DFT results

cubic ScPd in #221
functional: DFT-PBE
mass per unit volume: 6.90 g/cc
energy of cohesion: 4.81 eV atom⁻¹
N(E_F): 0.68 per eV per atom